Formula & Symmetry & Method & Remark & Mixing energy relative to Nb and Ta in the Fd-3m structure [meV/atom] \\
\hline
Ta-Nb compound TaNb & R-3m & LDA (VWN) & doubtful: it includes the strain energy of another functional's geometry & -21.06 \\